ZrO2(-111) (monoclinic, fluorinated surface, 18.0 F/nm²), top Zr atom (originally bonded to already come out onto the surface, 6.4 Å from its site, and has 6 F) carrying 1 Me2amd (the surface has 1 F fewer; Me2amd = N,N'-dimethylacetamidinate), in a rebuilt form of the surface, 1.33 nm² cell
functional: r²SCAN+rVV10
remark: includes a rearrangement of the surface; the surface has many rebuilt forms, and lower ones may exist; the surface is metastable, as it has a lower form
Bader atomic charge of Zr: 2.71 e
total Bader charge on the ligands: -0.40 e
outward relaxation of the Zr atom: -0.45 Å
shortest bond distance from the Zr atom to the surface: 2.13 Å
Nb(Zr–surface), remaining: 3

ZrF4 in the amorphous phase, top Zr atom (originally bonded to 6 F), 1.39 nm² cell
functional: r²SCAN+rVV10
remark: one site of one small amorphous model
Bader atomic charge of Zr: 2.89 e
shortest bond distance from the Zr atom to the surface: 2.02 Å

β-ZrF4(100) with one added ZrF4 unit, added Zr atom (originally bonded to 6 F) carrying 2 hfac (the surface has 2 F fewer), 1.54 nm² cell
functional: r²SCAN+rVV10
Bader atomic charge of Zr: 2.83 e
total Bader charge on the ligands: -1.25 e
outward relaxation of the Zr atom: 0.18 Å
shortest bond distance from the Zr atom to the surface: 2.10 Å
Nb(Zr–surface), remaining: 4

β-Si3N4 in P63/m, Zr on Si's site
functional: r2SCAN meta-GGA
zirconium Bader net charge at a total defect charge of 0: 2.37 e
zirconium Bader net charge at a total defect charge of -1: 2.06 e
zirconium Bader net charge at a total defect charge of -2: 2.03 e
zirconium Bader net charge at a total defect charge of -4: 2.00 e

rhombohedral Sb2Te3 in R-3m, Zr-on-Sb substitution
functional: r²SCAN+rVV10
zirconium Bader net charge at a total defect charge of +1: 1.76 e